r2SCAN+rVV10 gives perovskite CaTiO3 with 1 Zr for Ti in 8 formula units (stress-free) (remark: not checked against measurements) an energy relative to 0.875 perovskite CaTiO3 + 0.125 perovskite CaZrO3 of 43.6 meV per formula unit.